Simulation summary

wurtzite gallium mononitride in P6_3mc, complex formed by a nitrogen interstitial and substitutional manganese on the gallium site, charge 0, spin 5/2, about C1 symmetry, nucleus: Ga with 4 N at 1.85 to 1.92 Å, 3.62 Å from the atom with the most spin; r2SCAN on HSE06 geometries (remark: a state with opposed spins is lower; not HSE06's ground state; the isotropic part lacks core polarization; in a test radical the isotropic part was over 25% off the all-electron value); isotropic hyperfine parameter a(⁶⁹Ga): -20.0 MHz; b(⁶⁹Ga) (axial hf term, A∥ = a + 2b): -1.32 MHz
zinc-blende GaAs in F-43m, Ga on As's site next to Ga on As's site, charge +1, spin 1/2, about Cs symmetry, nucleus: Ga with 3 As at 2.44 to 2.46 Å and 1 Ga at 2.56 Å, 2.56 Å from the atom with the most spin, mean of 2 alike; PBEsol on HSE06 geometries (remark: the ground state is unsure; the isotropic part lacks core polarization); isotropic hyperfine parameter a(⁶⁹Ga): 149 MHz; b(⁶⁹Ga) (axial hf term, A∥ = a + 2b): 30.5 MHz